{"formula": "DB_In (back bonds to 2 As + 1 O) near the Al2O3/InAs interface on the In-terminated (001) face of InAs", "case": "0.5 Å into the InAs from interface 2, the lower cation-terminated (001) face of InAs against Al2O3, Fermi level at the VBM of InAs, against H2 molecules", "xc": "HSE06", "remark": "one site in one model; a nearby site is lower; a lower state of another sort isn't counted; not checked against measurements", "defect formation energy from the H-passivated site, charge state +1 [eV]": -0.88}
{"formula": "an In dangling bond (backed by two P and one O) near the interface of HfO2 on In-terminated InP(001)", "case": "1.0 Å into the InP from interface 2, the lower cation-terminated (001) face of InP against HfO2, Fermi level at the VBM of InP, against H2 molecules", "xc": "r²SCAN", "remark": "one site in one model; not checked against measurements", "defect formation energy from the H-passivated site, charge state +1 [eV]": -1.42}